We ran r²SCAN+rVV10 on a surface Ru atom (bonded to 9 Ru, and to Si of the adsorbate; level with the adsorbate-free surface's top heavy atom; one of 2 alike) beside reacted SiH2 (split into SiH (on Ru) and H (on Ru)) on bare Ru(0001) slab (adsorbed at a surface density of 0.99 × 10¹⁴ per cm²) (remark: other products may be lower) and found that its smallest bonded Ru–Ru distance is 2.59 Å, its largest bond length d(Ru–Ru) is 2.85 Å and its Ru(surface)-Si(adsorbate) bond distance is 2.36 Å.